{"compound": "cubic AlV3", "space_group": "Pm-3n", "method": "rVV10", "mean atomic volume [Å^3/atom]": 13.9}
{"compound": "tetragonal GeSi3", "space_group": "P-4m2", "system": "(001) in-plane biaxial strain of -4.5%", "method": "PBE", "mean atomic volume [Å^3/atom]": 19.9}
{"compound": "hexagonal PbSc2MgO6", "space_group": "P-6m2", "method": "MACE-MPA-0 (machine-learned potential)", "remark": "without LO-TO splitting", "top zone-centre optical mode [cm-1]": 620}
{"compound": "monoclinic SnSi2N4", "space_group": "P2_1/m", "method": "HSE06@PBE", "theoretical minimum direct band gap [eV]": 3.779}
{"compound": "tetragonal Cu2Sc", "space_group": "I4/mmm", "system": "P = 10 GPa", "method": "PET-OMAD-S (machine-learned potential)", "mean atomic volume [Å^3/atom]": 13.4}
{"compound": "monoclinic SnSi3O8", "space_group": "C2", "method": "PBE", "formation energy from the elements [eV atom⁻¹]": -2.22}
{"compound": "Mo4S6SeTe", "space_group": "Pm", "method": "PBE+D3(BJ)", "effective mass of electrons [m_e]": 0.72}
{"compound": "rhombohedral NbLiS3", "space_group": "R-3", "system": "+0.75% uniaxial strain parallel to [1-100]", "method": "PET-OMat-S (machine-learned potential)", "strain energy [meV atom⁻¹]": 0.237, "uniaxial tensile stress (negative in compression) [GPa]": 0.490}
{"compound": "CsTlBr3", "space_group": "Pm-3m", "method": "PBE+D4", "density of states within about 0.2 eV of the Fermi energy [states/eV per atom]": 0.232}
{"compound": "PtNi2", "space_group": "P21/m", "system": "spins ferromagnetic", "method": "r2SCAN", "mean atomic volume [Å^3/atom]": 12.5}
{"compound": "Zn5S3Se2", "space_group": "Cm", "method": "LDA", "effective mass of electrons [m_e]": 0.12}
{"compound": "tetragonal NiFeMn", "space_group": "I4mm", "system": "(001) in-plane biaxial strain of -1.5%", "method": "PBEsol", "remark": "doubtful", "strain perpendicular to the (001) plane [%]": 1.378}
{"compound": "SiGe", "space_group": "R-3m", "system": "+0.5% biaxial strain in the (0001) plane", "method": "GFN1-xTB (tight binding)", "lowest optical-branch frequency at the BZ center (negative for an imaginary mode) [cm-1]": 65.04}
{"compound": "trigonal Zr5S7Se3", "space_group": "P3m1", "method": "PBE+D3(BJ)", "D_calc [g cm⁻³]": 4.505, "average nearest-neighbour interatomic distance [angstrom]": 2.590, "a [angstrom]": 3.663, "unit cell dimension c [angstrom]": 29.11, "avg. NN distance at the Zr site (6 neighbors) [angstrom]": 2.595}
{"compound": "rhombohedral Sn3Hf3N8", "space_group": "R-3m", "system": "(11-20) in-plane biaxial strain of +1%", "method": "PET-MAD-S 1.6 (machine-learned potential)", "mean atomic volume [Å^3/atom]": 13.3}
{"compound": "monoclinic GaScY6N8", "space_group": "C2/m", "system": "-0.5% uniaxial strain parallel to [001]", "method": "PBE", "mean atomic volume [Å^3/atom]": 13.7}